First-principles data

crystal & symmetry & case & theory & mean electron effective mass [m_e] \\
\hline
HfO₆Pb₂Ti & Pmm2, orthorhombic & -0.8% biaxial strain in the (001) plane & PBE+U & 0.32 \\